DFT results

formula; system; method; remark; Bader charge on Mo in the ground state [e]; Bader charge on Mo in the core-hole state, including the charge of the hole [e]
clean Mo(110); "surface Mo atom (bonded to 2 H and 10 Mo, and to As of the adsorbate; 0.1 Å above the adsorbate-free surface's top heavy atom) beside reacted AsH3 (split into As (on Mo) and 3 × H (on Mo)), coverage 0.89 per nm²"; r²SCAN on r²SCAN+rVV10 geometries; other products may be lower; 0.40; -0.06